Compound & Symmetry & Theory & Shear modulus G [GPa] & Young's modulus [GPa] \\
\hline
GaNaGe2Se6 & Cc & r2SCAN+rVV10 & 13 & 33 \\
RuBa3O5 & P4/mmm & r2SCAN meta-GGA & 54 & 140 \\
Ti3NaO2N2 & R-3m & r2SCAN meta-GGA & 127 & 311 \\
Ta2ZrC3 & C2/m & r2SCAN meta-GGA & 217 & 526 \\
AlCoW6Ta2 & Cmmm & r2SCAN meta-GGA & 125 & 322 \\
VMg3S4 & R-3m & r2SCAN+rVV10 & 61 & 148 \\
Bi4YTe2 & R-3m & r2SCAN+D4 & 9 & 24 \\
IrPd4Cu9Ga2 & Cmmm & r2SCAN meta-GGA & 55 & 150 \\
Cu2Pt4NiCo2 & P-3m1 & r2SCAN meta-GGA & 89 & 234 \\
WMo2B3 & Cmcm & r2SCAN meta-GGA & 208 & 517 \\
La6Ce3N10 & C2/m & DFT (PBEsol) & 51 & 133 \\
Zr15N16 & P-1 & r2SCAN meta-GGA & 156 & 387 \\